Simulation summary

hexagonal CrIr₅(101̄0) surface (#189), slab thickness = 4.1 Å by DFT-PBEsol -> mean distance to the nearest neighbour 2.463 Å, distance between the film's outermost nuclei 2.526 Å, shortest distance between two atoms 2.456 Å
monoclinic InGa₃N₃As(010) surface (#8), slab thickness = 7.0 Å by DFT-PBEsol -> surface energy 0.51 J/m²